First-principles data

formula & space group & case & theory & energy of formation [eV] \\
\hline
Ti2Ta2NbC5 & R3m & neutral C vacancy, C-rich & DFT (r2SCAN) & 0.17 \\
ZnMg3N & Pm-3m & neutral Zn vacancy defect, Zn-rich limit & DFT (r2SCAN) & 0.62 \\
PbTm2Te & I41/amd & neutral Te vacancy defect, Te-rich limit & r2SCAN+rVV10 & 4.53 \\
Hf3UN4 & R-3m & neutral N vacancy defect, N-rich limit & DFT (r2SCAN) & 3.58 \\
Pt4Ni4Fe & I4/mmm & neutral Ni vacancy defect, Ni-rich limit & DFT (r2SCAN) & 1.49 \\
TlNaO2 & R-3m & neutral O vacancy defect, O-rich limit & r2SCAN+rVV10 & 2.69 \\
Zn3MgTe4 & I-42m & neutral Zn vacancy defect, Zn-rich limit & r2SCAN+rVV10 & 2.86 \\
Rh2Ca2As & C2/c & neutral Ca vacancy defect, Ca-rich limit & DFT (r2SCAN) & 2.72 \\
SnAlAgS4 & I-4 & neutral S vacancy defect, S-rich limit & DFT (r2SCAN) & 2.06 \\
orthorhombic HfSrO3 & Pnma & neutral O vacancy defect, O-rich limit & DFT (r2SCAN) & 7.16 \\
rock-salt TaC & - & neutral C vacancy defect, C-rich limit & DFT (r2SCAN) & 0.65 \\
MoTiN2 & Pmmn & neutral N vacancy defect, N-rich limit & DFT (r2SCAN) & 2.60 \\
Cd3HgTe4 & P-43m & neutral Hg vacancy defect, Hg-rich limit & r2SCAN+rVV10 & 1.85 \\
PbTeO3 & P21/m & neutral O vacancy, O-rich & r2SCAN+rVV10 & 2.53 \\
Sr5Cu2O8 & I4/mmm & neutral O vacancy, O-rich & r2SCAN+rVV10 & 2.75 \\
ZrSc4N4 & I4/m & neutral N vacancy defect, N-rich limit & DFT (r2SCAN) & 4.72 \\
Ga5PtLu & P4/mmm & neutral Ga vacancy defect, Ga-rich limit & DFT (r2SCAN) & 0.33 \\
SnHfO4 & P2/c & neutral O vacancy defect, O-rich limit & DFT (r2SCAN) & 4.82 \\
CdCuAgSiTe4 & I-4 & neutral Cu vacancy defect, Cu-rich limit & DFT (r2SCAN) & 0.19 \\
AuLa3N & Pnma & neutral N vacancy defect, N-rich limit & r2SCAN+rVV10 & 3.73 \\
InAl2N3 & Cmc21 & neutral N vacancy, N-rich & DFT (r2SCAN) & 3.82 \\
AlAuLu & P-62m & neutral Al vacancy defect, Al-rich limit & DFT (PBEsol) & 1.99 \\
LaYO3 & Ibca & neutral O vacancy, O-rich & hybrid DFT (HSE06) & 6.54 \\
Ag3Sb4Te8 & C2/m & neutral Te vacancy defect, Te-rich limit & r2SCAN+rVV10 & 0.95 \\
CdDyCsSe3 & Cmcm & neutral Se vacancy defect, Se-rich limit & r2SCAN+rVV10 & 2.81 \\
stannite CdCu2GeS4 & - & neutral Cu vacancy defect, Cu-rich limit & DFT (r2SCAN) & 0.62 \\
clinopyroxene ZnCaGe2O6 & - & neutral O vacancy defect, O-rich limit & DFT (r2SCAN) & 3.40 \\
Rh4La3Ge4 & Immm & neutral La vacancy defect, La-rich limit & DFT (r2SCAN) & 4.39 \\
Ca3MgFe2C6O18 & P-1 & neutral Fe vacancy defect, Fe-rich limit & r2SCAN+U & 2.99 \\
MgRuO4 & I41md & neutral O vacancy, O-rich & DFT (r2SCAN) & 1.21 \\
orthorhombic InLaO3 & - & neutral La vacancy defect, La-rich limit & DFT (r2SCAN) & 12.80 \\
W2ErKO8 & C2/c & neutral O vacancy defect, O-rich limit & DFT (r2SCAN) & 5.57 \\